DFT results

## HCHO/Ru(0001), clean surface, 0.99 intact molecules per nm²
RPBE results
shortest bond from adsorbate C to surface Ru: 2.15 Å